Simulation summary

Compound & Case & Functional & Remark & Ir 4f7/2 BE (vs. E$_F$, one-point calibration to experiment) [eV] & Ir 4f7/2 core-level shift with respect to the substrate line [eV] \\
\hline
Ir(111), with a quarter layer of O in fcc hollows (2×2) & surface Ir atom (bonded to 9 Ir, and to Al of the adsorbate; 1.3 Å below the adsorbate-free surface's top heavy atom) beside reacted AlEt3 (split into C4H10Al (on Ir and O) and C2H5 (on O)), coverage 0.98 per nm² & RPBE ΔSCF on r²SCAN+rVV10 geometries & its lab check passed, but had no case like this; other products may be lower & 60.42 & -0.39 \\